Simulation summary

GGA-PBEsol gives Ca2FeRu3Si2P2 (Cm) a ΔH_f of -0.84 eV atom⁻¹.